First-principles data

## cubic germanium [Fd-3m, #227], interstitial F at the perfect screw dislocation, Burgers vector 1/2⟨110⟩, line along ⟨110⟩, core structure: glide set, reconstructed with a double period, one defect per 16.1 Å of line
DFT (r2SCAN) results
nearest-neighbour distance of F in the bulk, charge state -1: 2.42 Å
Lowdin charge of F, bulk defect in charge state -1: -0.58 e